First-principles data

- Ag2ZnSnS4 [I-42m], -1% biaxial strain in the (110) plane: DFT (PBEsol) (remark: without LO-TO splitting) highest zone-center phonon frequency 333 cm⁻¹
- antiperovskite Na3TeH: DFT-LDA (remark: without LO-TO splitting) highest zone-center phonon frequency 753 cm⁻¹
- TiRuZnSn [I-4m2]: PET-OMAD-S (machine-learned potential) (remark: without LO-TO splitting) highest zone-center phonon frequency 249 cm⁻¹
- FePtNi10 [C2/m, no. 12], uniaxially strained by -1.6% along [010]: DFT (r2SCAN) (remark: without LO-TO splitting) highest zone-center phonon frequency 291 cm⁻¹
- Mg4Au4GaHg3 [P-43m]: MACE-MPA-0 (machine-learned potential) (remark: without LO-TO splitting) highest zone-center phonon frequency 203 cm⁻¹
- wurtzite-derived Mg2PN3, under biaxial strain of -1% in the (100) plane: DFT (PBEsol) (remark: without LO-TO splitting) highest zone-center phonon frequency 990 cm⁻¹
- Zn6S3Se2Te [P31m]: DFT (r2SCAN) (remark: without LO-TO splitting) highest zone-center phonon frequency 301 cm⁻¹
- Cu2HgSnSe2Te2 [Fmm2, no. 42]: PET-OMAD-S (machine-learned potential) (remark: without LO-TO splitting) highest zone-center phonon frequency 203 cm⁻¹
- ZnAl2SnO6 [P-3m1, no. 164], under biaxial strain of +0.8% in the (0001) plane: rev-vdW-DF2 (remark: without LO-TO splitting) highest zone-center phonon frequency 851 cm⁻¹
- InGaSe2 [P3m1], +3% shear strain between [11-20] and [0001]: r²SCAN+D3(BJ) (remark: without LO-TO splitting) highest zone-center phonon frequency 270 cm⁻¹
- lead metaniobate [C2/m, no. 12]: PET-MAD-S 1.6 (machine-learned potential) (remark: without LO-TO splitting) highest zone-center phonon frequency 788 cm⁻¹
- AgCuGa2O4 [P-6m2], at 1.5 GPa: DFT (r2SCAN) (remark: without LO-TO splitting) highest zone-center phonon frequency 749 cm⁻¹
- NaTlCdTe2 [C2/m, no. 12]: PET-OMAD-S (machine-learned potential) (remark: without LO-TO splitting) highest zone-center phonon frequency 168 cm⁻¹
- Ga2AlNAs2 [P3m1, no. 156]: PET-OMAD-S (machine-learned potential) (remark: without LO-TO splitting) highest zone-center phonon frequency 556 cm⁻¹
- Li9NSe3 [Pm-3m], on the lattice of Li9NS3: PET-OMat-S (machine-learned potential) (remark: without LO-TO splitting) highest zone-center phonon frequency 608 cm⁻¹
- Zr3Zn2In [P4/mmm, no. 123]: DFT (r2SCAN) (remark: without LO-TO splitting) highest zone-center phonon frequency 195 cm⁻¹